Simulation summary

[DFT (PBEsol)] OH-terminated amorphous SiO2 (4.1 OH nm⁻²), band of the bend of OH bonded to Si (mixed with the Si-O stretch of OH bonded to Si; motion of the slab's own bonds; the 3rd highest in wavenumber of 3 such; one mode per cell) at the reacting site after the step O-H* + SiH3(NiPr2) → O-SiH3* + HNiPr2, cell covering 1.5 square nanometres (remark: not checked against measurements; one small patch, and a learned potential made the glass; the product may have lower forms; less sure, as it couples to atoms that were held): IR intensity per cell with the field normal to the surface = 23 km/mol
[DFT (PBEsol)] clean Si(001)-(2×1) surface, band of the wag of SiH2 bonded to two Ge (one mode per cell) at the reacting site after the step SiH2(g) → SiH2* (at neighbouring atoms of two dimers in one row (bare Ge and bare Ge)), cell covering 2.4 square nanometres (remark: not checked against measurements; the product may have lower forms): IR intensity per cell with the field normal to the surface = 0.1 km/mol